tetragonal CaBiSe2F [P4/nmm] | AM05 | CBM effective mass: 0.14 m₀
monoclinic C22Br14 [C2/m] | PBEsol+D3(BJ) | CBM effective mass: 1.34 m₀
RbKSnCl6 [I-4] | DFT (PBEsol) | CBM effective mass: 0.56 m₀
MgMn2O8 [P-3m1] | r2SCAN+D3(BJ) | CBM effective mass: 3.18 m₀
tetragonal OCl2 [I4_1/amd], 2 GPa | r2SCAN+D3(BJ) | CBM effective mass: 0.68 m₀
tetragonal KAlSe2 [I4/mcm], biaxially strained by -2.4% in the (001) plane | r2SCAN meta-GGA (remark: doubtful) | CBM effective mass: 0.41 m₀
keatite (silicon dioxide), shear strain of +2.4% between the [001] and [110] directions | DFT (PBEsol) | CBM effective mass: 0.53 m₀; vs measured: SiO2 (amorphous): electron mass = 0.5 m_e (film, tunnelling effective mass, thermally grown thin oxide, Fowler-Nordheim tunnelling)
Y5Ga3N8 [C222] | r2SCAN meta-GGA (remark: doubtful) | CBM effective mass: 0.39 m₀
cubic Cs2ScAgF6 [Fm-3m] | r2SCAN+rVV10 | CBM effective mass: 0.61 m₀
tetragonal Rb2SrCdSb2 [P-4m2] | AK13 | CBM effective mass: 0.34 m₀
cubic Fr2TeCl6 [Fm-3m] | DFT (PBEsol) | CBM effective mass: 0.65 m₀
hexagonal MgCdZnSe3 [P6_3mc], 6 GPa | DFT (PBEsol) | CBM effective mass: 0.12 m₀
orthorhombic magnesium silicon nitride, [001] axis strained uniaxially by +0.8% | r2SCAN meta-GGA | CBM effective mass: 0.36 m₀
orthorhombic CaLaAuSSe2 [Cmcm], 8 GPa | DFT (PBEsol) | CBM effective mass: 0.47 m₀
rhombohedral aluminium carbide | DFT (PBEsol) | CBM effective mass: 0.34 m₀
BeSe [P63/mmc], at 6 GPa | HISS | CBM effective mass: 0.37 m₀
triclinic C10H6Se2 [P-1], 0.5 GPa | r2SCAN+D3(BJ)-ATM | CBM effective mass: 1.33 m₀
monoclinic W3Se3S2Te [Cm] | GFN1-xTB (tight binding) (remark: doubtful: it relaxed to a cell whose proportions differ from the given one's by over 8%) | CBM effective mass: 0.52 m₀
tetragonal AuGaS2 [I-42d] | TASK | CBM effective mass: 0.14 m₀
triclinic Na8Mo2N4SO3 [P1], 2.5 GPa | r2SCAN meta-GGA | CBM effective mass: 1.18 m₀
triclinic Al3AuO6 [P-1] | DFT (PBEsol) | CBM effective mass: 2.04 m₀
C3H6N8 [P-1], -1% biaxial strain in the (001) plane | r2SCAN+D3(BJ) (remark: doubtful) | CBM effective mass: 4.06 m₀
alpha-quartz GeO2 [P3121], -3% uniaxial strain along [0001], other dimensions held | AM05 | CBM effective mass: 0.42 m₀
C5H9NO6S [P-1], +3% uniaxial strain along [001], other dimensions held | DFT-LDA (remark: doubtful) | CBM effective mass: 6.30 m₀